DFT results

| Formula | Space group | System | Theory | Remark | Substitutional energy [eV] |
|---|---|---|---|---|---|
| In₄GaAlAs₆ | C222 | point defect Sn_In (site 1 of 2), 1 in every 8 substituted | HSE06 | doubtful: it includes the strain energy of another functional's geometry | 1.32 |
| Ir₃Si | I4/mcm | point defect Pb_Si, 1 in every 8 substituted | HSE06 | - | 4.37 |
| Te4O9 | R-3 | Pd substituting for Te (6-fold site), 1 in 8 | r2SCAN+rVV10 | - | 5.22 |
| Ti₃CrC₄ | R3̄m | point defect Sc_Ti (site 2 of 2), 1 in every 12 substituted | r2SCAN | doubtful | 1.16 |
| YTa2N4 | Cmcm | O substituting for N (next to 3 Ta and 2 Y), 1 in 24 | HSE06 | - | -2.29 |
| rock salt cadmium oxide | - | point defect Cu_Cd, 1 in every 16 substituted | r2SCAN | - | 1.79 |
| ordered Sn₀.₂₅Ge₀.₇₅O₂ | P2/m | point defect Ga_Sn, 1 in every 4 substituted | HSE06 | doubtful: it includes the strain energy of another functional's geometry | 1.67 |
| Cu₃SbS₄ | Pmn2₁ | point defect Te_Sb, 1 in every 4 substituted | r2SCAN | - | 0.97 |
| monoclinic barium bismuthate | C2/m | point defect Mo_Bi (site 1 of 2), 1 in every 6 substituted | r2SCAN | doubtful: it includes the strain energy of another functional's geometry | -4.62 |
| Ta7NbC8 | P2/m | Si substituting for C (site 4 of 4), 1 in 16 | SG4 | doubtful: it includes the strain energy of another functional's geometry | 3.53 |
| CdI2-type silicon disulfide | - | point defect Li_Si, 1 in every 9 substituted | r2SCAN+D3(BJ) | - | 2.58 |
| tristrontium aluminate | I4/mmm | point defect P_O (next to 2 Al), 1 in every 24 substituted | r2SCAN+D3(BJ)-ATM | - | 7.96 |